First-principles data

At the PBEsol+DMFT level, orthorhombic Mn₂FeSi (#47) shows a largest lasting moment of a d shell in the paramagnet of 2.280 μB and a largest instantaneous moment of a d shell of 2.761 μB.

According to PBEsol+DMFT, orthorhombic InVO₄ (indium vanadate) (#30) has a largest lasting moment of a d shell in the paramagnet of 0.000 μB and a largest instantaneous moment of a d shell of 1.466 μB.

According to PBEsol+DMFT, CsCl-type TiCo (+1% biaxial strain parallel to (110)) has a largest lasting moment of a d shell in the paramagnet of 0.501 μB, a largest instantaneous moment of a d shell of 1.626 μB and a mass enhancement of the quasiparticles of 1.727.

At the PBEsol+DMFT level, tetragonal W₂RuPt (#123) shows a largest lasting moment of a d shell in the paramagnet of 0.068 μB, a largest instantaneous moment of a d shell of 1.513 μB and a mass enhancement of the quasiparticles of 1.045.